DFT results

crystal, space group, method, result
V12Au3Al, Pmmm, DFT-r2SCAN, ρ × λ (worst axis) 37.1 ×10⁻¹⁶ Ω m²
La₈Co₃Ag₂, "P2/m, #10", DFT-r2SCAN, ρ × λ (worst axis) 44.6 ×10⁻¹⁶ Ω m²
TaIr2, Cmmm, DFT-r2SCAN, ρ × λ (worst axis) 29.0 ×10⁻¹⁶ Ω m²
Sr3Pt2Sn3, Cmcm, DFT-r2SCAN, ρ × λ (worst axis) 39.3 ×10⁻¹⁶ Ω m²
La₂Mn₃Cu₉P₇, "P6̄, #174", DFT-r2SCAN, ρ × λ (worst axis) 222 ×10⁻¹⁶ Ω m²; degree of spin polarization of the current -4 %
Sr₂Pt₃AuSn₄, "P4̄m2, #115", DFT-r2SCAN, ρ × λ (worst axis) 41.6 ×10⁻¹⁶ Ω m²
Mn₂TiS₄, "Imma, #74", DFT-r2SCAN, ρ × λ (worst axis) 186 ×10⁻¹⁶ Ω m²; degree of spin polarization of the current 95 %
Zr₂Ni₉Cu, "P4/mmm, #123", DFT-r2SCAN, ρ × λ (worst axis) 41.4 ×10⁻¹⁶ Ω m²; degree of spin polarization of the current 3 %